Calculated properties

Calculations on an added Ca atom in a-SiCN:H (H content 21 at.%) (in the 0 charge state, mean over the most stable site of each cell) with r²SCAN (remark: the glass is a bond-switching model; the guest binds to a flaw of the glass in some cells) yield a Bader partial charge of calcium of 1.57 e and a net spin moment of 0.0 Bohr magnetons.